DFT results

crystal, space group, system, functional, computed band gap [eV], experiment
In, I4/mmm, +3% uniaxial strain along [001], HSE12, 0.00, "unstrained In (I4/mmm): band gap = 0 eV (a metal, no gap)"